Calculated properties

| Crystal | Space group | Method | Remark | Result |
|---|---|---|---|---|
| K<sub>3</sub>ErV<sub>2</sub>O<sub>8</sub> | P-3m1, #164 | DFT-r2SCAN | - | splitting of the top two valence bands 0.00 eV |
| Ga2SbTe4Cl7 | P21/c | r²SCAN+rVV10 shifted to the HSE06 gap | - | refractive index n along [010] at λ = 589 nm 2.61; 589 nm refractive index for polarization 41° off the c-axis 2.66; refractive index at 589 nm in a direction 15° from the a axis 2.85 |
| Ba<sub>3</sub>Pd<sub>4</sub>As<sub>4</sub> | Pmmm, #47 | DFT-r2SCAN | metallic, and in good metals electrons carry most of the heat | K/G 2.25; speed of longitudinal sound waves 4.02 km/s; S-wave velocity V<sub>S</sub> 2.12 km/s; v<sub>m</sub> 2.37 km/s; Debye temperature 247 K; theoretical minimum κ<sub>L</sub> 0.56 W/mK |
| Rb<sub>3</sub>LaCl<sub>6</sub> | R-3, #148 | r²SCAN+rVV10 | - | V<sub>zz</sub>(La) -1.64 ×10²¹ V/m²; electric field gradient asymmetry η at the lanthanum nucleus 0.00; size of the La NMR quadrupolar coupling C<sub>Q</sub> 8.19 MHz; frequency of the uppermost La NQR line 1.76 MHz; V<sub>zz</sub>(Cl) 1.64 ×10²¹ V/m²; electric field gradient asymmetry η at the chlorine nucleus 0.39 |